{"compound": "otherwise clean Si(001)-2×1", "system": "reaction CH(CH3)2* → H* + C3H6(g) (β-hydride elimination; the group's β H atom goes to a surface Si atom that is two bonds from its site) at the two atoms of one dimer (Si-CH(CH3)2 and Si-H), 2.36 nm² cell", "method": "transition-state theory on HSE06-D3(BJ)//r2SCAN+rVV10", "remark": "not checked against measurements; a state with two lone dangling bonds may have a lower, spin-polarized form", "log10 of the rate constant in s⁻¹ at 400 °C": -0.4, "log10 of the rate constant in s⁻¹ at 600 °C": 2.8, "log10 of the rate constant in s⁻¹ at 800 °C": 4.8, "log10 of the rate constant in s⁻¹ at 1000 °C": 6.2}
{"compound": "α-cristobalite SiO2(101) surface with a single-silanol density of 4.9 nm⁻²", "system": "reaction O-SiH3* + H2O2 → O-SiH2(OOH)* + H2 (co-reactant's ligand exchange; following O-H* + SiH3(NiPr2) → O-SiH3* + HNiPr2; the grafted Si is bonded to one O of the surface), surface supercell of 1.63 nm²", "method": "transition-state theory on ωB97M-V//r2SCAN+rVV10 with a CCSD(T) cluster correction", "remark": "r2SCAN+rVV10 missed its lab check on barriers; a lower path may exist", "log10 of the rate coefficient in s⁻¹ for crossing the barrier out of the adsorbed state at 300 °C": -1.4, "log10 of the rate coefficient in s⁻¹ for crossing the barrier out of the adsorbed state at 400 °C": 0.4}